When Ru3AlSb4 (Pm, No. 6) is calculated with r²SCAN+rVV10, the average volume per atom is 19.3 Å³/atom.